First-principles data

NiSe, 2D sheet by PBE -> electronic DOS in a window of about ±0.2 eV centered on the Fermi energy 1.326 states/eV per atom, spin polarization near E_F -27.34 %, largest single-site spin moment (m_max) 0.594 μ_B